Computed values

Ho2Te3 (space group Fddd) by r2SCAN+rVV10 -> E_f -1.65 eV/atom
wurtzite-stannite Cu2CdGeS4 (space group Pmn21) by r2SCAN+rVV10 -> E_f -0.52 eV/atom
cubic SrZrO3 by r²SCAN -> E_f -3.54 eV/atom [lab value: SrZrO3 (Pnma): formation enthalpy -1767.3 kJ/mol, or -3.6634 eV/atom (298 K)]
Tl2BiAs (space group I-42d) by r2SCAN+rVV10 -> E_f 0.16 eV/atom